| formula | space group | case | functional | computed largest energy gap near the Fermi level [eV] | computed energy gap between occupied and unoccupied states [eV] |
|---|---|---|---|---|---|
| Pb3Zr2TiO9 | P3m1 | neutral Li interstitial, 30-atom cell | SOGGA | 2.750 | 0.000 |